[r2SCAN] titanium (Ti) [P6₃/mmc], Na_Ti: Na site moment, m(Na) = 0 μB, Ω_rel = 5.2 Å3, minimum Na-Ti distance = 2.94 Å